DFT results

Task: estimate the HSE06 hybrid DFT result for MgAg6Al in P4/mmm (remark: doubtful: it includes the strain energy of another functional's geometry).
Answer: heat of formation -0.08 eV/atom

Q: What does r2SCAN meta-GGA give for Ca5S4Se in C2/m (+1.5% shear strain between [001] and [010]) (remark: doubtful)?
A: The average electron effective mass is 0.42 m_e.

Q: What does r2SCAN meta-GGA give for CrPd12 in Im-3 (remark: not the ground state)?
A: The calculated band gap is 0.00 eV.

Q: What does MACE-MPA-0 (machine-learned potential) give for MnCo4Pt in P2/m (uniaxial strain ε = +1.5% along [100])?
A: The energy relative to the unstrained structure is 2.409 meV/atom and the longitudinal stress in uniaxial tension (+) or compression (−) is 4.133 GPa.

Q: What does r2SCAN meta-GGA give for FeMnO3 in P2_1/m (under 8 GPa pressure)?
A: The d_max from O to its first coordination shell is 2.230 Å and the relative volume change is -5.458 %.

Q: What does v2-sregTM give for Ti2SiWC4 in P3m1?
A: The average DOS within approximately ±0.2 eV of the Fermi level is 0.272 states/eV per atom.

Q: What does DFT (PBEsol) give for SnAl2C in R-3m?
A: The bulk modulus is 104 GPa.

Task: estimate the HSE06+D3 result for C6H18N8O6S2 in P-1 (under biaxial strain of -2.4% in the (001) plane).
Answer: calculated minimum vertical band gap 4.283 eV, energy relative to the unstrained structure 1.731 meV/atom and avg. in-plane stress (+ = tension) -0.998 GPa

Task: estimate the AM05 result for Ca2ReRh3 in R-3m.
Answer: average DOS within approximately ±0.2 eV of the Fermi level 0.538 states/eV per atom

Q: What does rVV10 give for CrBrI2 in Amm2 (remark: not the ground state)?
A: The net spin moment is 0.75 Bohr magnetons per atom.

Q: What does DFT (PBEsol) give for C15 PuNi2 (remark: doubtful: the cell is unstable against strain in DFT)?
A: The speed of sound (longitudinal, polycrystalline) is 4.056 km/s, the polycrystalline shear wave velocity is 2.073 km/s and the θD^el is 285.5 K.

Task: estimate the r2SCAN+D3(BJ) result for Hf4SnS9Se in P3m1 (at 2 GPa).
Answer: average electron effective mass 0.55 m_e

Q: What does r2SCAN meta-GGA give for Pd5As in C2/m?
A: The average DOS within approximately ±0.4 eV of the Fermi level is 0.597 states/eV per atom.

Task: estimate the r2SCAN meta-GGA result for Ti4MoWNi2 in P4/mmm.
Answer: average DOS within approximately ±0.2 eV of the Fermi level 0.884 states/eV per atom, VRH shear modulus G 55.77 GPa, aggregate Young's modulus Y (VRH) 151.3 GPa, single-crystal elastic constant C11 263.3 GPa, single-crystal elastic constant C12 160.3 GPa and single-crystal elastic constant C13 113.1 GPa

Task: estimate the DFT (PBEsol) result for AuVF6 in R-3 (uniaxial strain ε = +3% along [0001]).
Answer: energy relative to the unstrained structure 0.206 meV/atom and longitudinal stress in uniaxial tension (+) or compression (−) 0.378 GPa

Q: What does MACE-MPA-0 (machine-learned potential) give for CuSnZn2O4 in Pmm2 (remark: without LO-TO splitting)?
A: The highest optical phonon frequency at Γ is 483 cm⁻¹.

Q: What does DFT (PBEsol) give for Co3Ga in Cmcm (remark: doubtful)?
A: The unit cell dimension a is 6.468 Å.

Q: What does DFT (PBEsol) give for Cu2CdGeSe2Te2 in C2 (under biaxial strain of -2.4% in the (010) plane)?
A: The calculated band gap is 0.00 eV.

Task: estimate the DFT (PBEsol) result for Y2NiCu in P21/m.
Answer: cell volume per atom 20.0 Å³/atom

Q: What does DFT (PBEsol) give for CrNi3Al2 in Cmmm?
A: The heat of formation is -0.37 eV/atom.

Task: estimate the rMGGAC result for Zr2Ir2GaAl in P-6m2.
Answer: average DOS within approximately ±0.2 eV of the Fermi level 0.602 states/eV per atom

Task: estimate the r2SCAN meta-GGA result for Cs3K2AgSb2 in R-3m (under biaxial strain of -2.4% in the (10-10) plane).
Answer: energy relative to the unstrained structure 5.960 meV/atom and avg. in-plane stress (+ = tension) -0.941 GPa

Q: What does HSE06+D3 give for In2Ga4Te5Se in Cm?
A: The unit cell dimension a is 17.87 Å, the lattice constant b is 4.111 Å, the c is 10.67 Å, the crystallographic density Dx is 5.355 g/cm3, the mean nearest-neighbour distance is 2.607 Å and the lattice angle β of the conventional cell is 104.2 degrees.

Q: What does DFT (PBEsol) give for Mn2RuSn in F-43m (ferromagnetic alignment)?
A: The unit cell dimension a is 6.167 Å, the crystallographic density Dx is 9.335 g/cm3 and the mean nearest-neighbour distance is 2.670 Å.

Task: estimate the MACE-MPA-0 (machine-learned potential) result for Ta4VFe3 in I4/mmm.
Answer: bulk modulus 208 GPa

Task: estimate the r2SCAN+D3(BJ) result for H4CuO2Cl2 in Pmna (under 2.5 GPa pressure).
Answer: net spin moment 0.11 Bohr magnetons per atom

Task: estimate the DFT-LDA result for Ba2PdNiSb2 in P-6m2.
Answer: calculated band gap 0.00 eV

Q: What does DFT (PBEsol) give for LaCrO4 in I4_1/a (ferromagnetic configuration)?
A: The cell volume per atom is 13.1 Å³/atom.

Task: estimate the r2SCAN meta-GGA result for Ag2HgGeSe2Te2 in Ama2.
Answer: crystallographic density Dx 6.242 g/cm3, mean nearest-neighbour distance 2.585 Å, unit cell dimension a 8.730 Å, lattice constant b 8.662 Å and c 12.69 Å

Task: estimate the HSE06 hybrid DFT result for RaAs2O6 in P-31m (uniaxial strain ε = +0.8% along [1-100]).
Answer: unit cell dimension a 4.931 Å, c 6.022 Å, crystallographic density Dx 6.215 g/cm3, mean nearest-neighbour distance 1.939 Å, minimum first-shell distance around Ra 2.749 Å and d_max from Ra to its first coordination shell 2.753 Å

Task: estimate the HSE06 hybrid DFT result for CrGeO3 in Pmma (AFM, alternating (100) planes).
Answer: calculated minimum vertical band gap 1.305 eV and maximum local spin moment 3.283 Bohr magnetons

Task: estimate the SevenNet-0 (machine-learned potential) result for InGaAlSb3 in Cm (uniaxial strain ε = -3% along [001]).
Answer: lowest zone-center optical phonon frequency (negative if imaginary) 49.39 cm⁻¹